{"compound": "BaNiSi", "space_group": "P213", "system": "on the lattice of BaPdSi", "method": "LDA", "density of states within about 0.4 eV of the Fermi level [states/eV per atom]": 0.432}
{"compound": "tetragonal BPd₂", "space_group": "I4/mcm", "system": "cell parameters taken from Co₂B", "method": "PET-OMat-S (machine-learned potential)", "elastic constant C44 [GPa]": 149.2, "Poisson's ratio (Hill average)": 0.403, "longitudinal speed of sound in a polycrystal [km/s]": 8.901, "transverse speed of sound in a polycrystal [km/s]": 3.588, "elastic Debye temperature [K]": 589.2}